When yttrium interstitial in amorphous Ta50Si20N30 (inserted into the largest voids, then relaxed, average over sites) is calculated with r2SCAN (remark: a learned potential made the glass), the q_Bader(Y) at the lowest-barrier saddle point is 1.64 e, the Bader volume of Y at the saddle point of the lowest-barrier hop is 13.7 Å^3, the magnetic moment of Y at the saddle point of the lowest-barrier hop is 0 μB and the closest-atom distance from Y at the transition state of the lowest-barrier diffusion hop is 2.25 angstrom. When Pt on Si's site next to Sb on Si's site in diamond cubic Si [Fd-3m] (net spin 0 μB at charge +1 and 1 μB at charge 0) is calculated with DD-r2SCAN (remark: such barriers missed their lab check, and real ones can be far lower), the Marcus-theory energy barrier to electron capture, initial charge +1 is 0.44 eV and the nonradiative hole capture barrier in the Marcus approximation, charge state 0 before capture is 0.31 eV. We ran LAK on r2SCAN geometries on a Ga atom (bonded to 4 O; 3.50 Å from the defect) at an O vacancy (charge +2; the missing O was bonded to 1 In and 2 Zn; nearest metals Zn at 2.0 Å, In at 2.0 Å, Zn at 2.1 Å, Ga at 3.5 Å and In at 3.7 Å) in amorphous In-Ga-Zn-O (In:Ga:Zn = 1:2:1) (remark: such values missed their lab check; a learned potential made the glass; includes a lasting rearrangement of the glass; the sign means little, as η is near 1) and found that its C_Q (e²qQ/h) of ⁷¹Ga is 18.9 MHz. We ran HSE06 on an O dangling bond (backed by one Si) with added CH3 near the interface of SiO2 on Si(001) (model 2) (3.8 Å into the amorphous SiO2 from interface 2) (remark: one site in one model; shallow levels aren't counted; a lower structure may be missing) and found that its equilibrium charge state for any Fermi level position in the Si gap is 0.00 e. We ran harmonic transition-state theory on RPBE//rev-vdW-DF2 on the reaction Rh(acac)(cod)* → Rh(acac)* + cod* on Rh(211) precovered with 7.9 O per nm² (1.78 nm² cell, acac: acetylacetonate, cod: 1,5-cyclooctadiene) (remark: the surface itself rearranges; any barrier to entering the layer is left out; DFT didn't follow the whole path; may be too fast, as any rise to the separated fragments isn't counted) and found that its base-10 logarithm of the reaction probability per incident gas molecule at 300 °C, if not blocked by the layer is -22.4. When SiH3(NiPr2) on an initially clean (111) surface of Cu2O (adsorbed as the whole molecule, 0.81 per square nanometre) is calculated with r2SCAN+rVV10 (remark: at best metastable, as a reacted form is lower in r2SCAN+rVV10), the substrate deformation energy E_def,sub is 0.24 eV, the adsorbate strain energy (distortion/interaction analysis) is 0.23 eV, the adsorbate-surface interaction energy relative to the deformed fragments is -1.86 eV and the Ec^nl contribution to E_ads is -0.51 eV. We ran r2SCAN on an O atom (bonded to 1 In and 2 Ga; 2.08 Å from the defect) at an O vacancy (charge +2; the missing O was bonded to 3 Ga; nearest metals Ga at 1.9 Å, Ga at 1.9 Å, Ga at 2.0 Å, Ga at 3.5 Å and Ga at 3.6 Å) in amorphous indium-gallium oxide (1:5 In:Ga) (remark: such values missed their lab check; a learned potential made the glass) and found that its C_Q(¹⁷O) is 6.05 MHz and its asymmetry parameter of the nuclear quadrupole interaction is 0.58. We ran harmonic transition-state theory on optB88-vdW//rev-vdW-DF2 on the reaction Ru(Me-amd)2(CO)2* → Ru(CH3NC(CH3)NCH2)(Me-amd)(CO)2* + H* on Al-terminated RuAl(100) precovered with 4.3 C2H5 per nm² (1.61 nm² cell, Me-amd: N,N'-dimethylacetamidinate) (remark: the same calculation in rev-vdW-DF2 missed its lab check on clean surfaces' barriers; may be too fast, as any rise to the separated fragments isn't counted) and found that its lg(k_fwd/s⁻¹) at 200 °C is -5.7, its lg(k_fwd/s⁻¹) at 300 °C is -3.1, its lg(k_fwd/s⁻¹) at 400 °C is -1.3 and its base-10 logarithm of the reaction probability per incident gas molecule at 300 °C, if not blocked by the layer is -12.6. When the reaction Ir(EtCp)(cod)* → Ir(cod)* + (EtCp)* on Ir(111) precovered with 3.7 CO per nm² (1.61 nm² cell, cod: 1,5-cyclooctadiene) is calculated with harmonic transition-state theory on rev-vdW-DF2 (remark: this method missed its lab check on clean surfaces' barriers; the barrier may be too high, as the path starts above the reactants' lowest state; any barrier to entering the layer is left out; DFT didn't follow the whole path; may be too fast, as any rise to the separated fragments isn't counted), the base-10 logarithm of the reaction probability per incident gas molecule at 300 °C, if not blocked by the layer is -3.2. We ran rev-vdW-DF2//r2SCAN+rVV10 on EtSH adsorbed on hydroxylated MgO(111), with 13.1 bridging OH per nm² (adsorbed as the whole molecule, 1.09 per square nanometre) (remark: not checked against measurements) and found that its E_slab+ads − E_slab − E_ads,free is -0.37 eV. We ran r2SCAN on a Ga atom (bonded to 5 O; 3.06 Å from the defect) at interstitial H (charge +1; as a hydroxyl; nearest metals Ga at 2.3 Å, Ga at 2.3 Å, Ga at 2.5 Å, Ga at 2.5 Å and Ga at 3.1 Å) in Ga2O3 (amorphous) (remark: such values missed their lab check; a learned potential made the glass) and found that its C_Q (e²qQ/h) of ⁷¹Ga is -19.1 MHz and its asymmetry parameter of the nuclear quadrupole interaction is 0.33. We ran DD-r2SCAN on the Li interstitial paired with substitutional C on the O site in alpha-quartz silica (most stable geometry for each charge state) (remark: the supercell may bias an open shell's anisotropy; not checked against measurements) and found that its strain derivative of the formation energy in charge state 0 under tensile biaxial strain in the (001) plane is -51 meV/%, its lowest slope of formation energy vs. tensile strain among defect orientations, uniaxial stress along [100], charge 0 is -52 meV/% and its strain sensitivity of the defect formation energy under [100] uniaxial tensile stress, signed maximum over orientations (q = 0) is -1 meV/%. When RuO4 adsorbed on GaN(0001), with NH2 on three in four of the top Ga atoms and NH3 on the rest (coverage 0.95 per nm², intact) is calculated with r2SCAN+rVV10 (remark: the gap nearly closes, so it's sensitive to the cell and method; the slab has an unscreened polarization field), the sum of the net atomic Bader charges over the adsorbate is -0.12 e and the adsorption-induced vacuum level shift is 0.36 eV. When substitutional Nb on the Zr site paired with substitutional F on the O site in monoclinic zirconia (charge 0, spin 1, on the O site with 3 Zr at a mean 2.09 Å, about C1 symmetry, nucleus: O with 3 Zr at 2.14 to 2.27 Å and 1 Nb at 2.28 Å, 2.28 Å from the atom with the most spin) is calculated with DD-PBE0 on HSE06 geometries, the ¹⁷O isotropic hyperfine coupling constant is 0.55 MHz, the A_dip(¹⁷O) (A∥ = A_iso + 2A_dip) is 1.32 MHz, the eQV_zz/h at the ¹⁷O nucleus is -0.46 MHz and the Voronoi atomic spin population ρ is 0.044 electrons. We ran DD-PBE0 on r2SCAN+rVV10 geometries on perovskite CaTiO3 with 2 Gd substituting for Ca and 1 Ca vacancy per 8 formula units (min-energy config. found, stress = 0, SG Pm) (remark: not checked against measurements; 4f levels left out) and found that its computed energy band gap is 4.03 eV. We ran r2SCAN on Sb-for-Si substitution at the CSL interface of tetragonal WSi2(110) and TiN(111) (N-terminated) (solute occupying the most open Si site, one per 0.71 nm², surface cells matched 4:9, rotated by 0.2°, TiN strained 1.2% and 0.4%) (remark: not checked against measurements; an idealized interface, with no sites tried inside the TiN) and found that its segregation energy relative to a substitutional site in bulk WSi2 (negative = favorable segregation) is -1.79 eV. We ran PBEsol on r2SCAN geometries on vacancy-mediated migration of Pd in NbN (niobium nitride) [P-6m2, hexagonal] (substitutional on the Nb site, paired with V_Nb) (remark: not checked against measurements; activation energies built on it missed their lab check) and found that its migration barrier within the (001) plane is 2.31 eV, its upper limit on the migration energy for diffusion in all three dimensions is 3.24 eV and its energy of the highest solute–vacancy exchange transition state above the lowest-energy solute–vacancy pair is 1.84 eV. We ran PBE0-D3(BJ)/SMD//B3LYP-D4 on the aqueous cleavage of the Si-N bond of Si(OH)2F-NHSiH3 (a cluster model of silicon nitride) by HF with H3PO4 (3 further explicit waters, etchant at 1 mol/L, its parts already together, associative path) (remark: this method missed its lab check) and found that its ΔG(INT3, adduct) vs. separated reactants at 25 °C is -16.0 kJ mol⁻¹, its ΔG_TS4 relative to the sum of the isolated reactants (Si-N scission, T = 25 °C) is -2.0 kJ mol⁻¹ and its relative Gibbs energy of the post-reaction complex (25 °C, separated reactants as zero) is -52.0 kJ mol⁻¹. We ran optB86b-vdW on the SnSSe-on-SnSe2 bilayer, with the SnSSe layer ordered Se-Sn-S upward, going from AbC AcB to AbC BaC stacking by sliding (registry given bottom first, anions in caps, strained to a shared lattice constant a) (remark: not checked against measurements; sensitive to the choice of valence shells) and found that its interlayer binding energy per unit area for the AbC AcB stacking is 21.35 meV/Å², its sliding energy barrier from AbC AcB stacking is 26.44 meV per unit cell, its interlayer sliding barrier per area (AbC AcB start) is 2.126 meV/Å², its sliding energy barrier from AbC BaC stacking is 19.35 meV per unit cell and its peak shear stress τ_max, sliding from the AbC AcB stacking is 461 MPa. When the reaction Ni(CH2CHCH2)2* → Ni(CH2CHCH2)(CH2CHCH)* + H* on Si-terminated NiSi2(111) precovered with 7.8 H per nm² (1.15 nm² cell) is calculated with harmonic transition-state theory on r2SCAN+rVV10//rev-vdW-DF2 (remark: the same calculation in rev-vdW-DF2 missed its lab check on clean surfaces' barriers; the layer rearranges into a higher form than its reference, and a lower one may exist; the barrier may be too high, as the path starts above the reactants' lowest state; may be too fast, as any rise to the separated fragments isn't counted), the lg(k_fwd/s⁻¹) at 200 °C is -3.8, the lg(k_fwd/s⁻¹) at 300 °C is -0.9 and the lg(k_fwd/s⁻¹) at 400 °C is 1.1. We ran r2SCAN on vacancy-mediated migration of Os in AuAl2 (purple plague) [Fm-3m, cubic] (substitutional on the Al site, paired with V_Al) and found that its Bader charge of Os in the lowest-energy configuration is -2.28 e, its magnetic moment of the osmium atom in the minimum-energy configuration is 0 μB, its defect relaxation volume in the ground state is -4.0 Å^3, its d_min(Os-Al) in the lowest-energy configuration is 2.59 angstrom and its d_min(Os-Au) in the lowest-energy configuration is 3.00 angstrom. When the (011) surface of TiSi2 [Cmcm] (C49 structure, axes a < c < b, 15.5 Å slab, relaxed in the 1×1 cell, a corrugated cut whose sides interlock by 0.40 Å, with Si outermost on both sides, for the Ti atom 0.66 Å below the outermost atom) is calculated with r2SCAN, the vertical shift from the bulk lattice site (positive towards the vacuum) is -0.11 angstrom, the in-plane shift Δr∥ from the bulk lattice site is 0.04 angstrom, the partial charge from Bader analysis is 1.24 e and the shortest Ti-Si interatomic distance is 2.547 angstrom. We ran collision-limit rate theory on ωB97M-V//ωB97X-D3(BJ) on the reaction of WH3(O)Cl with H2 to form WH4(O) and HCl in the gas phase (remark: this method missed its lab check on rates; no saddle was found, and the real rate may be far lower) and found that its decadic logarithm of an upper limit on the reaction rate constant in cm³ per molecule per second at 100 °C in the high-pressure limit is -33.1, its decadic logarithm of an upper limit on the reaction rate constant in cm³ per molecule per second at 200 °C in the high-pressure limit is -27.8, its decadic logarithm of an upper limit on the reaction rate constant in cm³ per molecule per second at 300 °C in the high-pressure limit is -24.3 and its decadic logarithm of an upper limit on the reaction rate constant in cm³ per molecule per second at 400 °C in the high-pressure limit is -21.9. When an O atom (bonded to 2 Ga and 1 Zn; to 1 In and 2 Ga without the defect; 1.70 Å from the defect) at interstitial H (charge -1; as a hydroxyl; nearest metals Ga at 2.4 Å, In at 2.4 Å, Ga at 2.5 Å, Zn at 2.6 Å and Ga at 2.7 Å) in amorphous In-Ga-Zn oxide (In:Ga:Zn = 1:4:1) is calculated with HSE06 on r2SCAN geometries (remark: such values missed their lab check; a learned potential made the glass; metals trap two of the electrons, and in HSE06 such forms are almost never as stable as charge +1), the C_Q(¹⁷O) is 3.52 MHz. When antipolar orthorhombic (Pbca) Hf0.5Zr0.5O2 with N on 3.12% of the anion sites and compensating vacancies on 1.56% of the O sites (clamped to the polar phase's (001) plane at -2% biaxial strain, in its own lowest orientation, one quasi-random Hf16Zr16O61N2 cell) is calculated with r2SCAN (remark: not checked against measurements), the pseudocubic short-axis length is 4.952 angstrom, the median of the three pseudocubic lattice parameters is 5.157 angstrom and the longest pseudocubic lattice parameter is 5.262 angstrom. When Sb on Hf's site in HfZrO4 [Pc] (net spin 1 μB at charge -2 and 0 μB at charge -3, in a metastable form at charge -3) is calculated with HISS (remark: one charge is never the lowest (negative U); the same atoms are lower as another defect; from an extrapolated curve; such values missed their lab check), the Franck–Condon shift dFC in charge state -3, from the geometry of charge state -2 is 1.64 eV and the Huang–Rhys factor for lattice relaxation after the charge-state change -2 → -3, evaluated in charge state -3 is 65. When the reaction SiH2Cl2* → SiH2Cl* + Cl* on Si-terminated NbSi2(10-12) precovered with 3.9 N(CH3)2 per nm² (1.53 nm² cell) is calculated with RPBE//rev-vdW-DF2 (remark: an adsorbed state may be short-lived; it may split as it lands; the barrier may be far too high, as the path may not begin at the reactant's lowest pose; the layer rearranges into a higher form than its reference, and a lower one may exist; getting through the layer probably has a higher barrier; the saddle is mainly another motion than the bond's breaking; further bonds break past the saddle; the reactant is unbound in this method, so this means little), the intrinsic activation energy of the surface step, from the adsorbed reactant is 1.26 eV. When substitutional C on the O site in alpha-alumina (spin-polarized, total moment 1 μB at charge state -1 and 0 μB at charge state -2, not the lowest-energy structure but a metastable one at charge state -1) is calculated with DD-r2SCAN (remark: such values missed their lab check), the Franck–Condon shift dFC in charge state -1, from the geometry of charge state -2 is 1.48 eV, the Huang–Rhys factor for lattice relaxation after the charge-state change -2 → -1, evaluated in charge state -1 is 22, the effective mode energy in charge state -1, one-dimensional -1/-2 configuration coordinate is 59 meV, the Franck–Condon shift dFC in charge state -2, from the geometry of charge state -1 is 1.50 eV, the Huang–Rhys factor for lattice relaxation after the charge-state change -1 → -2, evaluated in charge state -2 is 22 and the effective mode energy in charge state -2, one-dimensional -1/-2 configuration coordinate is 60 meV. We ran PW6B95-D3(BJ)//ωB97X-D3(BJ) on the product complex for the gas-phase ligand-exchange reaction Rh(CH2CHCH2)3 + TiCl4 → Rh(CH2CHCH2)2Cl + Ti(CH2CHCH2)Cl3 (spin-zero state) (remark: not checked against measurements) and found that its ΔH(298 K) relative to separated reactants is -37.3 kJ mol⁻¹. When an O atom (bonded to 2 In and 2 Ga; 2.70 Å from the defect) at an O vacancy with one H 2.6 Å away (charge -1; as H on metal; the missing O was bonded to 3 In; the metals nearest to the vacant site are In at 1.5 Å, In at 2.0 Å, In at 2.3 Å, Ga at 3.1 Å and Zn at 3.2 Å) in amorphous In-Ga-Zn-O (In:Ga:Zn = 2:3:1) is calculated with LAK on r2SCAN geometries (remark: such values missed their lab check; a learned potential made the glass; metals trap two of the electrons, and in HSE06 such forms are almost never as stable as charge +1), the C_Q(¹⁷O) is 4.04 MHz. When substitutional Fe on the La site in hexagonal lanthanum oxide [P-3m1, trigonal] (spin-polarized, total moment 6 μB at charge state +3 and 7 μB at charge state +2, not the lowest-energy structure but a metastable one at charge state +3) is calculated with r2SCAN (remark: the same atoms are lower as another defect; may be a broken-symmetry spin state; the spin is unsure; a lower electronic state was found; from an extrapolated curve; such barriers missed their lab check, and real ones can be far lower), the Marcus-theory energy barrier to electron capture, initial charge +3 is 1.96 eV. We ran HSE06 on substitutional Ti on the Hf site paired with substitutional P on the Si site in hafnon (hafnium silicate) (charge -1, spin 1, about Cs symmetry, nucleus: O with 1 Si at 1.60 Å, 1 Hf at 2.16 Å and 1 Ti at 2.19 Å, 2.19 Å from the atom with the most spin, mean of 2 alike) and found that its ¹⁷O principal hyperfine coupling constant (smallest in magnitude) is 1.56 MHz, its intermediate-magnitude principal value of the ¹⁷O hyperfine tensor is 2.17 MHz, its ¹⁷O principal hyperfine coupling constant (largest in magnitude) is 3.27 MHz and its core-polarisation term of the isotropic ¹⁷O HFCC is -0.01 MHz.